{"compound": "elementary step AlClI2* + * → AlClI* + I* on θ-CuAl2(001) with Al termination", "method": "optB88-vdW//rev-vdW-DF2", "remark": "this method puts whole depositions too far uphill", "reaction energy (each species adsorbed separately) [eV]": 0.03}
{"compound": "elementary step C2* → 2C* on the (110) facet of Mo", "method": "RPBE//rev-vdW-DF2", "remark": "not checked against measurements", "reaction energy (each species adsorbed separately) [eV]": 0.35}
{"compound": "SiHCl3* → SiCl3* + H* on the Si/Ti-terminated C54-TiSi2(131) surface (lattice parameters a < b < c)", "method": "RPBE//rev-vdW-DF2", "remark": "not checked against measurements", "reaction energy (each species adsorbed separately) [eV]": -1.06}
{"compound": "amorphous SiO2 with 4.1 OH per 100 Å² of surface", "system": "reaction O-H* + RuO4 → O-RuO3(OH)* at a full inhibitor layer of trimethoxy(phenyl)silane (bound by SiPh(OMe)3 + H* → SiC8H11O2* + CH4O; 2.1 per nm²), less one molecule per cell,, 1.45 nm² cell", "method": "HSE06-D3(BJ)//r²SCAN+rVV10", "remark": "not checked against measurements; its electronic state is in doubt; one patch of a glass that a learned potential made; the reference layer relaxed to a lower form; the slab has a lower form", "reaction energy (from the separated reactants to the adsorbed products) [eV]": 0.99}
{"compound": "the reaction CHCHCHCCHCHO* → CHCHCHCCHCO* + H* on Ir(111)", "method": "optB88-vdW//rev-vdW-DF2", "remark": "not checked against measurements", "reaction energy (each species adsorbed separately) [eV]": -0.41}
{"compound": "amorphous HfO2 with 6.7 OH per 100 Å² of surface", "system": "reaction [C5H7O2]* + HfCp2Me2 → Me* + [C5H7O2]Hf(C5H5)2Me* (HfCp2Me2 = bis(cyclopentadienyl)dimethylhafnium) at a full inhibitor layer of acetylacetone (enol) (bound by Hacac + OH* → C5H7O2* + H2O; 3.3 per nm²), 1.19 nm² cell", "method": "r²SCAN+rVV10", "remark": "not checked against measurements; a product has no bond to the surface, and might desorb; one patch of a glass that a learned potential made", "reaction energy (from the separated reactants to the adsorbed products) [eV]": -0.09}
{"compound": "decomposition of adsorbed Ru(C2H5)(CO) to adsorbed Ru(C2H5) and adsorbed CO on the Ru(10-11) surface", "method": "r²SCAN+rVV10//rev-vdW-DF2", "remark": "this method puts whole depositions too far uphill", "reaction energy (each species adsorbed separately) [eV]": -0.21}
{"compound": "otherwise H-covered Si(001)-2×1", "system": "reaction SiH2Cl* + H* → SiH2* + HCl(g) (elimination from an adsorbed fragment; the group's Cl leaves with the other site's H, and its Si atom bonds to that site) at neighbouring atoms of two dimers in one row (Si-SiH2Cl and Si-H), 2.36 nm² cell", "method": "HSE06-D3(BJ)//r²SCAN+rVV10", "remark": "not checked against measurements", "reaction energy (to the separated products) [eV]": 2.04, "reaction energy (to the adsorbed products, before desorption) [eV]": 1.79, "desorption energy of the gaseous product [eV]": 0.24}
{"compound": "TiN(111) ending in a complete oxygen layer at the would-be nitrogen sites, with every third O atom bonded to H", "system": "reaction Ru(tmm)(CO)3 → Ru(tmm)(CO)2* + CO (Ru(tmm)(CO)3 = tricarbonyl(trimethylenemethane)ruthenium), 0.93 nm² cell", "method": "r²SCAN+rVV10", "remark": "not checked against measurements", "reaction energy (from the separated reactants to the adsorbed products) [eV]": 0.26, "reaction energy (from the separated reactants to the separated products) [eV]": 0.51, "desorption energy of the gaseous product [eV]": 0.25}
{"compound": "surface reaction Al(C2H5)3* + TiF4* → Al(C2H5)3F* + TiF3* on the Al-terminated γ-TiAl(110) surface", "method": "optB88-vdW//rev-vdW-DF2", "remark": "this method puts whole depositions too far uphill", "reaction energy (each species adsorbed separately) [eV]": 0.40}
{"compound": "CNH(ads) → NH(ads) + C(ads) on mixed-terminated (Co/Si) CoSi2(110)", "method": "rev-vdW-DF2", "remark": "not checked against measurements", "reaction energy (each species adsorbed separately) [eV]": -0.45}
{"compound": "bond-breaking step that turns adsorbed CHCHCHC into adsorbed CHCHCC plus hydrogen adatom on Al/Ir-terminated IrAl(110)", "method": "optB88-vdW//rev-vdW-DF2", "remark": "not checked against measurements", "reaction energy (each species adsorbed separately) [eV]": 0.09}
{"compound": "otherwise H-saturated Ge(001)(2×1)", "system": "reaction SiH3* + H* → SiH2* + H2(g) (elimination from an adsorbed fragment; the group's H leaves with the other site's H) at neighbouring atoms of two dimers in one row (Ge-SiH3 and Ge-H), 2.56 nm² cell", "method": "rev-vdW-DF2//r²SCAN+rVV10", "remark": "not checked against measurements", "reaction energy (to the separated products, at the best site found) [eV]": 0.86}
{"compound": "disordered RuO2 layer on Ru(0001), with 3.8 OH per nm² (a model of ruthenium's native oxide)", "system": "reaction BuPO3H2 → O2P(OH)Bu* + H* (by O-H scission; BuPO3H2 = butylphosphonic acid), 1.57 nm² cell", "method": "RPBE//r²SCAN+rVV10", "remark": "not checked against measurements; its electronic state is in doubt; one patch of a glass that a learned potential made", "reaction energy (from the separated reactants to the adsorbed products) [eV]": 0.35}
{"compound": "the reaction MoH2Cp2* → MoHCp2* + H* on Mo/N-terminated β-Mo2N(001)", "method": "optB88-vdW//rev-vdW-DF2", "remark": "this method puts whole depositions too far uphill", "reaction energy (each species adsorbed separately) [eV]": 0.29}
{"compound": "the reaction SiHCl2* → SiHCl* + Cl* on Si-terminated PtSi(011) (axes b < a < c)", "method": "optB88-vdW//rev-vdW-DF2", "remark": "not checked against measurements", "reaction energy (each species adsorbed separately) [eV]": -0.28}